DFT results

We ran HSEsol on Ruddlesden-Popper Ba2ZrO4 (space group I4/mmm, no. 139) and found that its calculated largest energy gap near the Fermi level is 4.553 eV and its calculated E_gap (HOMO-LUMO) is 4.553 eV.

We ran r2SCAN meta-GGA on a Cl-on-O substitution (next to 2 La and 3 Y) in LaY4LuO9 (space group Cm, no. 8) (1 in every 27 substituted) and found that its calculated largest energy gap near the Fermi level is 4.259 eV and its calculated E_gap (HOMO-LUMO) is 0.000 eV.

We ran MS0 on an As-on-Se substitution in MgPb3S3Se (space group R3m, no. 160) (1 in every 4 substituted) and found that its calculated largest energy gap near the Fermi level is 0.273 eV and its calculated E_gap (HOMO-LUMO) is 0.000 eV.

We ran vdW-DF3-opt1 on a Ca-on-Y substitution in 2H delafossite YCuO2 (1 in every 8 substituted) and found that its calculated largest energy gap near the Fermi level is 2.835 eV and its calculated E_gap (HOMO-LUMO) is 0.000 eV. When undoped YCuO2 (phase not stated) is measured, the optical gap is 3.5 eV.